Simulation summary

[DFT-r2SCAN] Pt₃In₅Sn in C2/c: D(E_F) = 0.34 per eV per atom